Calculated properties

We ran r2SCAN+rVV10 on one H2O molecule in amorphous SiO2 of low density (at one cell's lowest site, centred 3.02 Å from the nearest atom of the undisturbed glass, closest contact H to O 2.21 Å, at rest) (remark: the glass is a bond-switching model) and found that its harmonic wavenumber of the guest with the glass held still (7th highest mode) is 110 cm-1, its harmonic wavenumber of the guest with the glass held still (8th highest mode) is 80 cm-1 and its harmonic wavenumber of the guest with the glass held still (9th highest mode) is 60 cm-1.